Simulation summary

[vdW-DF3-opt1] HfCuGe2 (P4/nmm), (100) surface, 9.4 Å film: work function = 4.63 eV
[HSE12s] orthorhombic TaNi2Te2 (Pnma), nanosheet, 1 layer (remark: doubtful): work function = 4.59 eV